DFT results

Task: estimate the evGW0@r2SCAN result for Na2HgBr4 in Cmmm.
Answer: theoretical widest gap near the Fermi level 3.857 eV and theoretical gap between filled and empty levels 3.857 eV

Task: estimate the WC result for CaPtAl in Pnma (remark: doubtful: it includes the strain energy of another functional's geometry).
Answer: energy of formation -0.99 eV/atom

Task: estimate the r2SCAN+rVV10 result for a (001)-oriented surface of Na4UO5 in I4/m, tetragonal (d_slab = 6.9 Å).
Answer: surface energy 0.71 J/m2

Task: estimate the r2SCAN result for a (100)-oriented surface of NaBeP in P4/nmm, tetragonal (d_slab = 13.1 Å).
Answer: ionization energy 3.81 eV

Q: What does HSE12s+SOC give for an atomically thin sheet of ScTeSe4 in C2/m, monoclinic (layer count 2)?
A: The theoretical band gap is 0.00 eV.

Task: estimate the r2SCAN result for a neutral Se vacancy (site 1 of 7) in TiPt4S3Se7 in P3m1 (45-atom cell) (remark: doubtful: the average over energy may be far from the value at the Fermi level itself, and can even change the other way).
Answer: density of states within about 0.4 eV of the Fermi level 0.247 states/eV per atom

Task: estimate the r2SCAN result for a (11-20)-oriented surface of CuTiGe in P63mc, hexagonal (d_slab = 4.1 Å).
Answer: mean distance to the nearest neighbour 2.566 Å, distance between the film's outermost nuclei 2.451 Å and shortest distance between two atoms 2.556 Å

Task: estimate the HSEsol+SOC result for a (100)-oriented surface of ScPtAg in P4/nmm, tetragonal (d_slab = 8.7 Å) (remark: doubtful).
Answer: density of states within about 0.2 eV of the Fermi level 0.371 states/eV per atom

Task: estimate the r2SCAN result for a neutral Cu vacancy defect (next to 10 Cu and 2 Pt) in PtCu8 in I4/mmm, tetragonal (27-atom cell, Cu-rich growth conditions).
Answer: defect formation energy 1.26 eV

Q: What does HSE06 give for a (110)-oriented surface of InAlAsSb in Pmn21, orthorhombic (d_slab = 15.0 Å)?
A: The mean distance to the nearest neighbour is 2.541 Å, the distance between the film's outermost nuclei is 13.22 Å and the shortest distance between two atoms is 2.429 Å.

Q: What does r2SCAN+D3(BJ) give for TaWS3Se in Pm, monoclinic?
A: The volume is 19.3 Å³/atom.

Q: What does r2SCAN give for a (110)-oriented surface of ThNiSi in I41md, tetragonal (d_slab = 5.7 Å)?
A: The surface energy is 1.60 J/m2.

Task: estimate the HISS result for a (11-20)-oriented surface of Li3CuCl4 in R3m, rhombohedral (d_slab = 5.7 Å).
Answer: theoretical smallest direct gap 5.278 eV

Task: estimate the N12-SX result for a (001)-oriented surface of antiferroelectric KCN (d_slab = 21.1 Å).
Answer: theoretical smallest direct gap 6.606 eV

Q: What does PBEsol+D3(BJ) give for In5Ga2P6As in R3m, rhombohedral?
A: The theoretical gap between filled and empty levels is 0.128 eV.

Task: estimate the r2SCAN result for Zr replacing Hf in Hf2Cr3Si in P63/mmc, hexagonal (substitution level 1/12).
Answer: substitution energy 0.12 eV

Task: estimate the HSE06 result for a neutral Ga antisite on the Al site (site 1 of 7) in GaAl7N4P4 in Cm, monoclinic (48-atom supercell, referenced to the pure elements) (remark: doubtful: it includes the strain energy of another functional's geometry).
Answer: defect formation energy 1.54 eV

Task: estimate the PBEsol+U result for the (0001) surface of Li2NiO2 in P-3m1 (14.8 Å film).
Answer: largest spin moment on one atom 1.692 μB

Q: What does r2SCAN give for a (11-20)-oriented surface of HfNbCN in P3m1, trigonal (d_slab = 4.7 Å)?
A: The surface energy is 3.04 J/m2.

Q: What does r2SCAN give for a neutral Sn vacancy defect in AuSnAs in P1, triclinic (36-site supercell)?
A: The mean outward shift of the defect site's first shell of neighbours is -0.442 Å and the largest shift of a host atom is 1.354 Å.

Task: estimate the HSE06 result for the (10-10) surface of K2UF6 in P-62m (22.7 Å film) (remark: doubtful: it includes the strain energy of another functional's geometry).
Answer: surface energy 0.30 J/m2

Task: estimate the HSE06 result for a (010)-oriented surface of PtNiCu3 in Imm2, orthorhombic (d_slab = 3.5 Å) (remark: doubtful: it includes the strain energy of another functional's geometry).
Answer: surface energy 1.35 J/m2

Q: What does SevenNet-l3i5 (machine-learned potential) give for Cl replacing O (4-fold site) in post-perovskite CaIrO3 (substitution level 1/18)?
A: The substitution energy is 2.35 eV.

Task: estimate the HSE06 result for a (101)-oriented surface of FeIr3Ga2 in P4/mmm, tetragonal (d_slab = 11.4 Å).
Answer: theoretical band gap 0.00 eV